DFT results

Q: What does r2SCAN give for ordered Al0.5In0.5N (P4/mmm, No. 123)?
A: The Debye temperature ΘD from the average sound velocity is 698.4 K.

Task: estimate the MACE-MPA-0 (machine-learned potential) result for Ni5Co6 (C2/m).
Answer: Debye temperature ΘD from the average sound velocity 535.7 K

Q: What does SevenNet-0 (machine-learned potential) give for Ce3UB3C5 (Pmm2, No. 25)?
A: The Debye temperature ΘD from the average sound velocity is 395.8 K.

Task: estimate the PBEsol result for CaCuO2 (Cmmm, No. 65).
Answer: Debye temperature ΘD from the average sound velocity 481.5 K

Task: estimate the r2SCAN result for Ta2NbW9 (Immm, No. 71).
Answer: Debye temperature ΘD from the average sound velocity 348.2 K

Q: What does PBEsol give for TiNb2Si6 (C222)?
A: The Debye temperature ΘD from the average sound velocity is 707.4 K.

Q: What does MACE-MPA-0 (machine-learned potential) give for Ca3SO5 (Imm2, No. 44)?
A: The Debye temperature ΘD from the average sound velocity is 446.7 K.

Task: estimate the EAM (force field) result for Co4Pd3Pt (Cm).
Answer: Debye temperature ΘD from the average sound velocity 291.0 K

Q: What does PBEsol give for Mg2HgSe3 (Cc, No. 9)?
A: The Debye temperature ΘD from the average sound velocity is 191.0 K.

Task: estimate the PBEsol result for HfZr3Se4H8 (R3m, No. 160).
Answer: Debye temperature ΘD from the average sound velocity 472.2 K

Task: estimate the PBEsol result for La3PSe2 (C2/m, No. 12).
Answer: Debye temperature ΘD from the average sound velocity 284.0 K

Task: estimate the PET-MAD-S 1.6 (machine-learned potential) result for RbKCl2F12 (R-3, No. 148).
Answer: Debye temperature ΘD from the average sound velocity 252.8 K

Q: What does PBEsol give for ZrCoSi3 (Cmmm, No. 65)?
A: The Debye temperature ΘD from the average sound velocity is 582.5 K.

Task: estimate the PBEsol result for GdBiO4 (P2_1/c, No. 14).
Answer: Debye temperature ΘD from the average sound velocity 361.1 K

Q: What does PBEsol give for Mg2NiAg (P4/mmm, No. 123)?
A: The Debye temperature ΘD from the average sound velocity is 323.6 K.

Q: What does PBEsol give for GaPbIO6 (P312, No. 149)?
A: The Debye temperature ΘD from the average sound velocity is 359.6 K.

Q: What does CHGNet 0.3.0 (machine-learned potential) give for ZnCd5O6 (P31m)?
A: The Debye temperature ΘD from the average sound velocity is 246.0 K.

Q: What does PBEsol give for SrPbSe2 (R-3m)?
A: The Debye temperature ΘD from the average sound velocity is 223.1 K.

Task: estimate the HSE06 result for Ca4AgAu2Bi (R-3m, No. 166).
Answer: Debye temperature ΘD from the average sound velocity 174.9 K

Task: estimate the PET-MAD-S 1.6 (machine-learned potential) result for CdHgZn2Se4 (Pm, No. 6).
Answer: Debye temperature ΘD from the average sound velocity 203.3 K

Task: estimate the PET-MAD-S 1.6 (machine-learned potential) result for Pb8Bi4I3Br (R-3m, No. 166).
Answer: Debye temperature ΘD from the average sound velocity 123.5 K

Task: estimate the PBEsol result for CaPtAl (Pbcm, No. 57).
Answer: Debye temperature ΘD from the average sound velocity 265.4 K

Task: estimate the MACE-MPA-0 (machine-learned potential) result for Fe2PtNi5 (Pbam, No. 55).
Answer: Debye temperature ΘD from the average sound velocity 445.9 K

Task: estimate the PBEsol result for Zr2NbBi (P4/mmm, No. 123).
Answer: Debye temperature ΘD from the average sound velocity 293.6 K

Task: estimate the MACE-MPA-0 (machine-learned potential) result for PdPt2Al (P4/mmm).
Answer: Debye temperature ΘD from the average sound velocity 308.8 K

Task: estimate the PBEsol result for LaTaN2O (Pbcm, No. 57).
Answer: Debye temperature ΘD from the average sound velocity 463.4 K

Task: estimate the PBEsol result for Ir7Rh3 (C2/m, No. 12).
Answer: Debye temperature ΘD from the average sound velocity 460.2 K

Q: What does r2SCAN give for Cs2MgBr3Cl (Immm, No. 71)?
A: The Debye temperature ΘD from the average sound velocity is 144.5 K.

Task: estimate the SevenNet-l3i5 (machine-learned potential) result for Sc3In3Sb2Te4 (P-1, No. 2).
Answer: Debye temperature ΘD from the average sound velocity 174.9 K

Task: estimate the PBEsol result for Pd8SnSb2 (C2/m, No. 12).
Answer: Debye temperature ΘD from the average sound velocity 240.9 K

Task: estimate the SevenNet-0 (machine-learned potential) result for Co3Cu (Pmmn, No. 59).
Answer: Debye temperature ΘD from the average sound velocity 376.5 K

Q: What does PBEsol give for VMo2 (C2/m, No. 12)?
A: The Debye temperature ΘD from the average sound velocity is 462.4 K.